Simulation summary

PaTcIn in C2/m
functional: DFT-r2SCAN
field gradient Vzz (Tc): 23.1 ×10²¹ V/m²
field gradient's asymmetry (Tc): 0.45
quadrupole coupling size (Tc): 72.2 MHz
highest NQR line (Tc): 11.8 MHz
field gradient Vzz (In): 10.3 ×10²¹ V/m²
field gradient's asymmetry (In): 0.62

LaIrPdSb2 in P4/nmm
functional: DFT-r2SCAN
colour CIELAB (L*): 69
colour CIELAB (a*): 0.00
colour CIELAB (b*): -1
colour CIELAB (C*): 1

Ac2PH2I in P-3m1
functional: DFT-r2SCAN
electron density of states mass: 1.8 m_e
effective density of conduction states at 300 K: 5.9e+19 per cm³
distance to the next conduction band: 1.55 eV
hole mass: 0.55 m_e
hole density of states mass: 1.3 m_e
effective density of valence states at 300 K: 3.9e+19 per cm³

Zr3Bi in P2_1/m
functional: DFT-r2SCAN
bulk modulus: 87 GPa